{"compound": "clean (110) surface of tungsten", "system": "As atom (bonded to 4 W of the surface) of reacted AsH3 (split into As (on W) and 3 × H (on W)), coverage 0.88 per nm²", "method": "r²SCAN+rVV10", "remark": "other products may be lower", "d_min(As_ads–W_surf) [Å]": 2.50, "length of the longest bond from arsenic to surface tungsten [Å]": 2.90, "Δz above the uppermost heavy atom of the adsorbate-free surface [Å]": 1.9}
{"compound": "reaction step Ta(NH3)F(ad) → Ta(NH2)(HF)(ad) over ε-TaN(10-11) with nitrogen termination", "method": "harmonic transition-state theory on optB88-vdW//rev-vdW-DF2", "remark": "the same calculation in rev-vdW-DF2 missed its lab check on barriers", "log10(k_f/s⁻¹) at 200 °C": -7.4, "log10(k_f/s⁻¹) at 300 °C": -3.7, "log10(k_f/s⁻¹) at 400 °C": -1.0, "log10(k_rev/s⁻¹) at 300 °C": 9.7}